rMS-RPBEl predicts that a neutral vacancy on the C sublattice (V$_\text{C}$) (next to 6 Ti) in Ti$_3$TaC$_4$ (Pm$\bar{3}$m, #221) (32-atom cell, from the pure elements) (remark: doubtful: it includes the strain energy of another functional's geometry) has a formation energy of 0.75 eV. PBEsol gives the (001) facet of IrTa (Pmma, #51) (4.8 Å film) a density of states within about 0.4 eV of the Fermi level of 0.743 states/eV per atom.